DFT results

- ZrNbFe4 (space group F-43m): DFT (r2SCAN) NN Fe–Fe separation 2.47 Å, distance between the nearest niobium and iron atoms 2.90 Å, distance between the nearest zirconium and iron atoms 2.90 Å
- Pt<sub>5</sub>PdCo<sub>4</sub> (space group P4/mmm, tetragonal): DFT (r2SCAN) imaginary dielectric function ε<sub>2</sub> (interband only) at 3 eV 13, imaginary dielectric function ε<sub>2</sub> (interband only) at 5 eV 5.8
- Mo<sub>5</sub>N<sub>6</sub> (space group P6<sub>3</sub>/mcm, hexagonal): DFT (r2SCAN) avg. Im ε<sub>inter</sub> for λ from 800 to 2500 nm 19
- Al<sub>9</sub>Fe<sub>2</sub>Sr (space group P6/mmm, hexagonal): DFT (r2SCAN) E<sub>f</sub> -0.2 eV per atom
- Ba3LaS4 (space group Cmmm): r2SCAN+rVV10 light transmittance τ<sub>v</sub> of a 10 nm layer 95 %, hyperbolic window width 0.00 eV, avg. Im ε<sub>inter</sub> for λ from 800 to 2500 nm 0.69
- Mn<sub>12</sub>Ta (space group Fmm2, orthorhombic): DFT (r2SCAN) calculated E<sub>g</sub>^SOC 0.00 eV
- C14H13N3O8 (space group P-1): r2SCAN + SOC r2SCAN-calculated gap including spin-orbit effects 1.66 eV
- AlY<sub>3</sub> (space group P6<sub>3</sub>/mmc, hexagonal): DFT (r2SCAN) hyperbolic window width 0.00 eV, avg. Im ε<sub>inter</sub> for λ from 800 to 2500 nm 29
- Ir2AgSn4 (space group R-3m): DFT (r2SCAN) silver electric field gradient (V<sub>zz</sub>) -14.6 ×10²¹ V/m², EFG asymmetry parameter η at the Ag site 0.00
- Ca<sub>2</sub>NaKBr<sub>6</sub> (space group R3, rhombohedral): r2SCAN + SOC magnitude of the valence-band spin splitting 0.00 meV, energy separation of the spin-split conduction bands 0.00 meV
- In<sub>5</sub>Pt<sub>3</sub>Mg (space group C2/c, monoclinic): DFT (r2SCAN) calculated VBM–CBM gap 0.0 eV
- RhYbGe (space group Pnma, orthorhombic): DFT (r2SCAN) mean Bader atomic volume of ytterbium 15.4 Å3, mean Bader atomic volume of rhodium 21.0 Å3, mean Bader atomic volume of germanium 18.7 Å3
- CuIrSiS4 (space group Imma): DFT (r2SCAN) elastic constant C<sub>11</sub> 205 GPa, elastic constant C<sub>12</sub> 61.8 GPa, elastic constant C<sub>13</sub> 77.5 GPa, elastic constant C<sub>22</sub> 216 GPa, elastic constant C<sub>23</sub> 87.6 GPa, elastic constant C<sub>33</sub> 189 GPa
- Ir<sub>2</sub>RhNi (space group C2/m, monoclinic): DFT (r2SCAN) avg. Im ε<sub>inter</sub> for λ from 800 to 2500 nm 98
- Bi<sub>6</sub>Rh<sub>7</sub>Ca<sub>4</sub> (space group Im-3m, cubic): DFT (r2SCAN) elastic constant C<sub>11</sub> 165 GPa, elastic constant C<sub>12</sub> 62.8 GPa, elastic constant C<sub>44</sub> 53.9 GPa
- Co<sub>2</sub>MgY<sub>3</sub> (space group P4/mmm, tetragonal): DFT (r2SCAN) net magnetization 0.2 μB/atom